First-principles data

| Compound | Case | Method | Result |
|---|---|---|---|
| transition state of the gas-phase protolysis Pt(CH3)2(cod) + N2H4 → Pt(NH2NH)(CH3)(cod) + CH4 | singlet path; cod: 1,5-cyclooctadiene | ωB97X-D3(BJ) | imag. freq. (abs. value) 1569 cm⁻¹; net charge of the first reactant fragment from Hirshfeld population analysis 0.07 e |
| abstraction TS for SiH3N(CH3)2(g) + NH2(g) → SiH2N(CH3)2(g) + NH3(g) | along the doublet reaction coordinate | ωB97X-D3(BJ) | imag. freq. (abs. value) 786 cm⁻¹; net charge of the first reactant fragment from Hirshfeld population analysis 0.08 e; fragment spin population of reactant 1 0.32 |
| transition state for the gas-phase ligand-exchange reaction IrCl(CO)3 + Zn(C2H5)2 → Ir(C2H5)(CO)3 + Zn(C2H5)Cl | along the singlet reaction coordinate | ωB97X-D3(BJ) | imag. freq. (abs. value) 54 cm⁻¹; net charge of the first reactant fragment from Hirshfeld population analysis 0.09 e |
| transition state for the protolysis reaction WCl6 + CH3CH(CH3)OH → W(CH3CH(CH3)O)Cl5 + HCl in the gas phase | along the singlet reaction coordinate | ωB97X-V | imag. freq. (abs. value) 745 cm⁻¹; net charge of the first reactant fragment from Hirshfeld population analysis -0.11 e |
| transition state of the gas-phase reaction CoCp(CO)2 + SiCl(OSiH3)3 → CoCl(CO)2 + Si(OSiH3)3(cyclo[CHCHCHCHCH]) | singlet path; second reactant: a molecular model of a chloride; surface modeled: silica | ωB97X-D3(BJ) | imag. freq. (abs. value) 72 cm⁻¹; net charge of the first reactant fragment from Hirshfeld population analysis 0.49 e |
| [SiCl(CH3)3···SiF(OSiH3)3]‡ transition state on the gas-phase pathway to SiF(CH3)3 + SiCl(OSiH3)3 | singlet path; second reactant: a molecular model of a fluoride; surface modeled: silica | ωB97X-D3(BJ) | imag. freq. (abs. value) 80 cm⁻¹; net charge of the first reactant fragment from Hirshfeld population analysis 0.02 e |
| activated complex of the gas-phase reaction in which SiH2Cl2 silylates TaCl5 to yield Ta(SiHCl2)Cl4 and HCl | along the singlet reaction coordinate | ωB97X-D3(BJ) | imag. freq. (abs. value) 350 cm⁻¹; net charge of the first reactant fragment from Hirshfeld population analysis 0.03 e |
| transition state of the gas-phase reaction MoOCl4 + Si(OH)2(OSiH3)2 → Mo(OSi(OH)(OSiH3)2)(OH)Cl4 | singlet path; second reactant: a molecular model of a geminal silanol; surface modeled: silica | ωB97X-V | imag. freq. (abs. value) 1177 cm⁻¹; net charge of the first reactant fragment from Hirshfeld population analysis 0.08 e |
| transition state of the gas-phase oxidative addition MoCp2 + NH3 → MoH(NH2)Cp2 | along the triplet reaction coordinate | ωB97X-D3(BJ) | imag. freq. (abs. value) 1297 cm⁻¹; net charge of the first reactant fragment from Hirshfeld population analysis 0.08 e; fragment spin population of reactant 1 1.76 |
| the transition state of the gas-phase addition MoO2Cl2 + SiH2Cl2 → MoO(SiH2ClO)Cl3 | singlet path | ωB97X-D3(BJ) | imag. freq. (abs. value) 169 cm⁻¹; net charge of the first reactant fragment from Hirshfeld population analysis 0.04 e |
| the transition state of the gas-phase ligand exchange Pt(acac)2 + Zn(C2H5)2 → Pt(C2H5)(acac) + Zn(C2H5)(acac) | singlet path; acac: acetylacetonate | ωB97X-D3(BJ) | imag. freq. (abs. value) 203 cm⁻¹; net charge of the first reactant fragment from Hirshfeld population analysis 0.11 e |
| the transition state of the gas-phase reaction MoOF4 + cyclo[OSiH2OSiH2OSiH2] → MoO(OSiH2OSiH2OSiH2F)F3 | singlet path; second reactant: a molecular model of a siloxane ring of three Si; surface modeled: silica | ωB97X-V | imag. freq. (abs. value) 188 cm⁻¹; net charge of the first reactant fragment from Hirshfeld population analysis 0.01 e |